* amorphous In-Ga oxide (In:Ga = 2:1), In atom (bonded to 5 O; 2.90 Å from the defect) at an O vacancy (charge +2; the missing O was bonded to 1 In and 2 Ga; nearest metals Ga at 2.6 Å, In at 2.7 Å, In at 2.9 Å, Ga at 2.9 Å and Ga at 3.5 Å): HSE06 on r²SCAN geometries (remark: such values missed their lab check, which had only other elements; a learned potential made the glass; includes a lasting rearrangement of the glass; the sign means little, as η is near 1) ¹¹⁵In NQCC (C_Q) 238 MHz
* reaction Al(dmap)(CH3)* → Al(CH3)* + dmap* on Al/Cu-terminated θ-CuAl2(101), dmap: 1-dimethylamino-2-propoxide: rev-vdW-DF2 (remark: this method puts whole depositions too far uphill) reaction energy relative to isolated adsorbed species, without coadsorbate interactions 0.49 eV